Calculated properties

r2SCAN (VASP) gives oxygen on a monolayer of Mo on W(110), after 30 L of O2 at 200 K an Ead of the most recently adsorbed O atoms of -3.81 eV and an average O adsorption energy of -4.14 eV.
r²SCAN predicts that C substituting for Ge in an amorphous Ti0.50(Si,Ge)0.50 contact film on Si0.5Ge0.5 (sample 10, site 11, 6 Ti and 2 Si neighbors) has a dopant-induced volume change of -13.8 Å3, a residual energy (dopant removed) of -0.00081 eV and an absolute value of the volume change that persists after the dopant is removed of 0.31 Å3.
r2SCAN (CP2K, on a learned potential's structure, mesh ang: 28, transmission mesh ang: 130) gives the Ru(20-23) GB with S_i at site 2 a specific resistance γR of 0.781 fΩ m².
kinetic Monte Carlo on BEEF-vdW (VASP) gives the ruthenium (0001) surface with adsorbed O from an O2 exposure of 1000 × 10⁻⁶ Torr·s at 224 K an atomic oxygen coverage Θ of 0.79 ML.
ωB97M-V (Psi4) gives the SnClBr + H3Si–SiH3 insertion reaction an E(TS) − E(separated reactants) for insertion of 147.24 kJ/mol.
a tunnelling model on HSE06+SOC predicts that the P-doped Si0.5Ge0.5/a-Ti0.50(Si,Ge)0.50 junction (wide sample 4, dopant on Si site 3 in layer 5, 4 neighboring Si) has a log₁₀ of the contact resistance-area product in Ω·cm² of -9.21.
HSE06+SOC predicts that S for Si in plane 1 (site 5, with 3 Ti and 2 Si as neighbours) at a contact of amorphous Ti0.50Si0.50 on Si, wide sample 4 has a segregation energy E_seg from the bulk of -2.33 eV and a ΔΦBn of -0.029 eV.
r²SCAN gives As_Si in the film at the a-Co0.50Si0.50/Si interface (sample 1, site 2, neighbors: 4 Co, 2 Si) a dopant-induced volume change of 3.44 Å3, a residual energy (dopant removed) of 0.034 eV and an absolute value of the volume change that persists after the dopant is removed of 0.14 Å3.
r²SCAN gives the Σ3(112) GB of Rh with S_i at site 1 and Cl_i at site 3 a grain boundary segregation energy per defect of -1.34 eV, a GB energy of -1.47 J m⁻², a grain-boundary free volume of 2.70 angstrom and a specific resistance γR of 1.127 fΩ m².
LDA (CP2K, on a learned potential's structure, grid ry: 600, mesh ang: 28, transmission mesh ang: 130) predicts that a Σ5(310) grain boundary in Cu with a vacancy at the loose site has a specific resistance γR of 0.347 fΩ m².
HSE06+SOC predicts that B replacing Ge in layer 1 at an amorphous Ti0.50(Si,Ge)0.50 contact to Si0.5Ge0.5 (sample 2, site 2, nearest neighbours: 3 Ti, 2 Ge, 1 Si) has a segregation energy E_seg from the bulk of -0.65 eV and a ΔΦBn of 0.02 eV.
r²SCAN gives P substituting for Si in plane 3 (site 4, 4 Si neighbors) at the a-Ti0.50Si0.50/Si interface, sample 15 a dopant-induced volume change of 0.427 Å3, a residual energy (dopant removed) of 0.00075 eV and an absolute value of the volume change that persists after the dopant is removed of 0.082 Å3.
RPA (GPAW) gives oxygen on Sc(0001) at +0.7% strain an E_ads(O) at 1/4 ML of -6.59 eV.
HSE06 (VASP, on a learned potential's structure, mesh: 2) predicts that boron diffusion via Si⁰–Si³⁺–S, with S on the O site, in Si(110)/SiO2 interface model E (entry 1: d(Si–Si) = 2.34 Å, ∠Si–O–Si = 115°) at strain ε = -3.0% and charge q = +1 has a total-energy change for the migration step of -0.300 eV.
r2SCAN (VASP, relaxed, repeats: 2x1x1, spin orbit: False) predicts that Ga hopping along Si⁰-Si²⁺-O at a Si(001)/SiO2 interface, model B (entry 34: Si-Si 2.34 Å, Si-O-Si 145°) has an energy of formation relative to the atom in the silicon crystal of 2.43 eV.
kinetic Monte Carlo on PET-MAD (a learned potential) predicts that oxygen on Ni(111), after 3 L of O2 at 350 K has an atomic oxygen coverage Θ of 0.47 ML.